Computed values

A surface Mg atom (bonded to 5 O; level with the surface's top heavy atom; one of 16 alike) of pristine MgO (100) facet was studied in HSE06 ΔSCF on r2SCAN+rVV10 geometries (remark: its calibration, in a metal, may not carry over), where its Mg 2p3/2 photoelectron peak position on a vacuum-referenced binding-energy scale calibrated with one experimental line equals 53.91 eV.